Compound	Space group	System	Method	Remark	Conduction-band effective mass [m₀]
FeSbSe	P21/c, monoclinic	-1.2% (001) biaxial strain	DFT (PBEsol)	doubtful	0.76
Sr3Ga3Ge2TaO14	P321, trigonal	+1% (0001) biaxial strain	r2SCAN+D3(BJ)	-	0.44